Formula & Space group & Case & Functional & Elastic strain energy [meV per atom] & Average of the two in-plane principal stresses (tension taken as positive) [GPa] \\
\hline
SnMg2GeO6 & Cm, #8 & (100) in-plane biaxial strain of -1.5% & DFT-PBEsol & 3.603 & -3.069 \\